First-principles data

Q: What does r2SCAN meta-GGA give for a sheet of HfTiVSe6 (Cm) (2 layers)?
A: The electronic density of states near the Fermi level (within about 0.2 eV) is 0.347 states/eV per atom, the spin polarisation near the Fermi level is 68.33 % and the maximum spin magnetic moment on a single atom is 1.433 μ_B.

Q: What does DFT-LDA give for the (110) surface of ZrPtZn₂ (F4̄3m, #216) (6.7 Å thick film)?
A: The electronic density of states near the Fermi level (within about 0.2 eV) is 0.769 states/eV per atom.

Q: What does DFT (PBEsol) give for the (110) surface of MgScIrNi (F4̄3m, #216) (4.4 Å thick film)?
A: The electronic density of states near the Fermi level (within about 0.2 eV) is 0.458 states/eV per atom.

Q: What does rev-vdW-DF2 give for YPtAg (Cmcm, #63)?
A: The electronic density of states near the Fermi level (within about 0.2 eV) is 0.432 states/eV per atom.

Q: What does DFT (PBEsol) give for the (100) surface of LaIr₂Ga₂ (P4/nmm, #129) (4.3 Å thick film)?
A: The electronic density of states near the Fermi level (within about 0.2 eV) is 0.486 states/eV per atom.

Q: What does DFT (PBEsol) give for a (110) film of RhPt₂Al₃ (with a thickness of about 8 Å)?
A: The electronic density of states near the Fermi level (within about 0.2 eV) is 0.366 states/eV per atom.

Task: estimate the DFT-LDA result for the (100) surface of Sc₂MnRh₃ (Cmmm, #65) (6.5 Å thick film).
Answer: electronic density of states near the Fermi level (within about 0.2 eV) 0.610 states/eV per atom, spin polarisation near the Fermi level -13.04 % and maximum spin magnetic moment on a single atom 4.078 μ_B

Q: What does r2SCAN meta-GGA give for Mg₃RuRh₂Sn₃ (P6̄2m, #189) (remark: doubtful)?
A: The electronic density of states near the Fermi level (within about 0.2 eV) is 0.391 states/eV per atom.